Calculated properties

When monoclinic Mg2Zn2STe2Se in Pm, monoclinic is calculated with TPSS, the energy of mixing from Mg2Zn2STe3 and Mg2Zn2SSe3 in the Pmm2 structure is 5.748 meV/atom.